crystal  symmetry  functional  remark  mixing enthalpy with respect to Fm-3m Mg$_{2}$Ge and Fm-3m Cd$_{2}$Ge [meV per atom]
magnesium cadmium germanide (MgCdGe)  F-43m  LDA (VWN)  doubtful: it includes the strain energy of another functional's geometry  -31.93
magnesium cadmium germanide (Mg$_{3}$CdGe$_{2}$)  Pn-3m  HSE06  doubtful: it includes the strain energy of another functional's geometry  -2.889
magnesium cadmium germanide (MgCd$_{3}$Ge$_{2}$)  Pn-3m  HSE06  doubtful: it includes the strain energy of another functional's geometry  -2.157